Simulation summary

crystal; symmetry; system; method; remark; result
C4SiTa2Zr4; C2/m; at a pressure of 4 GPa; r²SCAN; -; density of states within about 0.4 eV of the Fermi energy 0.313 states/eV per atom
CSe2; P42/mnm; pressure: 2 GPa, input structure: P42/mnm; HSE06+D3; -; volume 26 Å³/atom
Ti4RuAu; P4/mmm; -; LAK; -; density of states within about 0.2 eV of the Fermi energy 0.537 states/eV per atom
AsFMgO4Pb; C2/c; -; HSE06; -; calculated E_g 4.8 eV
Co3Pd5; Pmm2; -; EAM (force field); -; volume 14 Å³/atom
Cr5NiTe8; P2/m; (001) in-plane biaxial strain of -1.5%; SOGGA11; -; magnetic moment per atom 1.0 μ_B/atom
AsGa6P4Sb; C222; -; PBEsol; -; "polycrystalline longitudinal sound velocity 5.393 km s⁻¹; v_t (polycrystal) 3.135 km s⁻¹; elastic Debye temperature θ_D 370.8 K"
Hf2Ni4ZnAl; P-3m1; -; HSE06; -; bulk elastic modulus 161 GPa
N3ScSn2; P-3m1; -; r2SCAN+SOC; -; ΔE_f -0.2 eV per atom
Nb2Se10Zr3; C2/m; -; r2SCAN+D3(BJ); -; avg. NN distance at the Nb site (6 neighbors) 2.625 Å
C8H10Sb2; P21/c; -; r2SCAN+rVV10; -; volume 10 Å³/atom
Ge2MoSi4Ti2; C222; (100) in-plane biaxial strain of -0.75%; r2SCAN-L; -; density of states within about 0.2 eV of the Fermi energy 0.296 states/eV per atom
B19 PtV; -; [100] axis strained by +3.6%, remaining dimensions unchanged; r²SCAN; doubtful: the average over energy may be far from the value at the Fermi level itself, and can even change the other way; density of states within about 0.2 eV of the Fermi energy 1.027 states/eV per atom
Co3Pt; I4/mmm; -; r²SCAN; -; magnetic moment per atom 1.5 μ_B/atom
Zr2V2C3N; R-3m; -; PBEsol; -; density of states within about 0.2 eV of the Fermi energy 0.514 states/eV per atom
Ga5Mn3; Pmmm; -; PBEsol; -; magnetic moment per atom 0.9 μ_B/atom